| Formula | Case | Theory | Remark | (0/-1) charge transition level above the VBM of In₀.₅Ga₀.₅As [eV] |
|---|---|---|---|---|
| Ga dangling bond (backed by two As and one O) with Ge in place of the Ga near the interface of Al2O3 on cation-terminated In0.5Ga0.5As(001) | 0.3 Å into the In0.5Ga0.5As from interface 2, the lower cation-terminated (001) face of In0.5Ga0.5As against Al2O3 | HISS | one site in one model; one charge is only metastable; the same calculation in HSE06 missed its lab check | 2.11 |